With PBEsol, we obtain for Si: the Si(001) surface with 2 F added, structure 58cebb an energy relative to the starting structure of -0.33 eV.